First-principles data

formula & space group & case & theory & E_vac − E_CBM [eV] \\
\hline
sodium manganese pyrophosphate (Na2MnP2O7) & #2 & (01-1) slab, outermost layer NaO, subsurface O, from the bulk band edges & r2SCAN+U & 1.63 \\
lithium manganese phosphate (LiMnPO4) & #63 & (011) slab, outermost layer Li, subsurface 4 O, P and 2 Mn, from the bulk band edges & hybrid DFT (HSE06) & 0.53 \\
ilmenite-type zinc metatitanate & - & (0001) slab, outermost layer Zn, subsurface 3 O, from the bulk band edges & DFT (r2SCAN) & 3.07 \\
FeRuO4 & #14 & (11-1) slab, outermost layer O, subsurface FeRuO2, from the bulk band edges & DFT (r2SCAN) & 6.28 \\